Calculated properties

Task: estimate the HISS result for the (0001) surface plane of YLuO3 (R-3) (5.0 Å slab).
Answer: electron affinity 0.88 eV

Task: estimate the PBEsol result for a neutral Mo vacancy (site 1 of 3) in TaWMo6 (P4/mmm) (32-atom cell).
Answer: density of states within about 0.4 eV of the Fermi level 0.614 states/eV per atom

Q: What does r²SCAN give for MgCdHg2Te4 (R3m)?
A: The volume is 35.0 Å³ per atom.

Q: What does r²SCAN give for ruthenium on the rhodium site in CrRh2Sn (P4/mmm) (1 of 16 replaced)?
A: The substitution energy is 0.69 eV.

Q: What does r²SCAN give for MgLa2 (Fmmm)?
A: The volume is 33.3 Å³ per atom.

Task: estimate the HSE06 result for the (100) surface plane of Sc5SiS5 (C2/m) (11.0 Å slab).
Answer: density of states within about 0.2 eV of the Fermi level 0.268 states/eV per atom

Task: estimate the r²SCAN result for a neutral Ge interstitial in Sc4GeCBi (P21/m) (28-atom cell).
Answer: largest shift of a host atom 1.157 Å

Task: estimate the EV93 result for Nb2MoVS8 (P-6m2).
Answer: density of states within about 0.4 eV of the Fermi level 0.328 states/eV per atom, spin polarisation near the Fermi level -31.27 % and largest spin moment on one atom 0.971 μB

Q: What does LDA give for a slab model of the (001) surface of calcium hexafluorotitanate (thickness ~8 Å, Br replacing the outermost F atoms)?
A: The ionization potential is 7.73 eV.

Task: estimate the HISS+SOC result for Sc2Nb2Fe2Si3Ge (Cm).
Answer: density of states within about 0.4 eV of the Fermi level 0.440 states/eV per atom

Q: What does HSE03 give for Pt6NbAl8 (Cm) (intermediate defect pair) (remark: doubtful: it includes the strain energy of another functional's geometry)?
A: The interaction energy of the pair (negative for attraction) is -0.818 eV.

Task: estimate the HSE06 result for a neutral Sn vacancy (5-fold site) in Ba2Mg4Sn3Bi (P-4m2) (30-atom cell) (remark: doubtful).
Answer: density of states within about 0.4 eV of the Fermi level 0.258 states/eV per atom

Task: estimate the r²SCAN result for Mn2Rh3Ge (Cmmm).
Answer: volume 13.9 Å³ per atom

Task: estimate the HSE06 result for vanadium on the niobium site in NbNi5 (F-43m) (1 of 4 replaced).
Answer: substitution energy 1.43 eV

Task: estimate the LDA result for BeO (P42/mnm).
Answer: calculated widest gap near the Fermi level 7.125 eV and calculated gap between filled and empty levels 7.125 eV
When BeO (wurtzite, P63mc) is measured, the band gap is 10.5 eV (approximate value).

Q: What does PBEsol give for a neutral lanthanum vacancy (next to 4 Au and 3 Pt) in La4Pt3Au (Pmm2) (relative to the pure elements, supercell of 32 atoms)?
A: The formation energy is 2.81 eV.

Q: What does PET-OMAD-S (machine-learned potential) give for Y2HfN3 (I4/mmm)?
A: The formation energy is -1.90 eV per atom.

Task: estimate the HSE06 result for TaNiSi (P-62m).
Answer: calculated band gap 0.00 eV

Task: estimate the r2SCAN+SOC result for ZrRuAl (Cmcm).
Answer: density of states within about 0.2 eV of the Fermi level 0.532 states/eV per atom

Q: What does PBEsol give for Cd substituting for Mg in Mg2YPt9 (P4/mmm) (1 in 4)?
A: The substitution energy is 1.56 eV.

Q: What does HSE06+D3(BJ) give for Sc substituting for V in 1T-VSe2 (P-3m1) (1 in 9)?
A: The density of states within about 0.4 eV of the Fermi level is 0.269 states/eV per atom, the spin polarisation near the Fermi level is 43.43 %, the net spin moment of the cell is 8.37 μB and the largest spin moment on one atom is 1.588 μB.

Task: estimate the LDA result for the (11-20) surface plane of CaNiSi2 (P63/mmc) (5.8 Å slab).
Answer: work function 4.06 eV

Q: What does HSE06 give for the (101) surface plane of RhPt2Zn3 (P4/mmm) (11.4 Å slab)?
A: The calculated band gap is 0.00 eV.

Q: What does PBEsol give for palladium on the silver site in CoNiAgCu (Pmm2) (1 of 8 replaced)?
A: The substitution energy is -0.66 eV.

Q: What does r²SCAN give for IrAg2CuAl4 (P3m1)?
A: The lattice constant a is 4.221 Å, the lattice constant c is 8.139 Å, the density is 7.661 g/cm³, the mean distance to the nearest neighbour is 2.548 Å and the shortest distance between two atoms is 2.437 Å.

Task: estimate the DD-PBE0 result for silicon on the germanium site in TiGeO4 (P21212) (1 of 8 replaced).
Answer: calculated widest gap near the Fermi level 3.828 eV and calculated gap between filled and empty levels 3.828 eV

Q: What does optB88-vdW give for a neutral niobium vacancy in NbSiC2 (Pmn21) (32 atoms per supercell)?
A: The density of states within about 0.4 eV of the Fermi level is 0.291 states/eV per atom.

Task: estimate the HSE06 result for the (101) surface plane of Cu2ZnCl4 (I-42m) (4.7 Å slab).
Answer: calculated smallest direct gap 3.858 eV

Q: What does r²SCAN give for the (010) surface of Al2BAs3 (Imm2) (11.4 Å film)?
A: The electron affinity is 3.98 eV.

Q: What does HSE06 give for the (110) surface of GaNbO4 (I41md) (4.6 Å film)?
A: The electron affinity is 3.96 eV.

Task: estimate the r2SCAN+rVV10 result for the (11-20) surface plane of BaPdO3 (P63mc) (11.3 Å slab).
Answer: calculated band gap 1.35 eV

Task: estimate the SOGGA result for the (110) surface plane of Nb5Mo (P4/mmm) (9.2 Å slab) (remark: doubtful: it includes the strain energy of another functional's geometry).
Answer: surface energy 2.59 J/m²